With r²SCAN, we obtain for Ge at the Σ3 (112)[1-10] symmetric tilt grain boundary in fcc Cu (most stable site, one solute atom per 0.63 nm²) a nearest Cu neighbor distance of the Ge solute of 2.47 angstrom, a net Bader charge of the Ge solute of -0.03 e and a Voronoi polyhedral volume of the Ge solute atom of 11.9 Å3.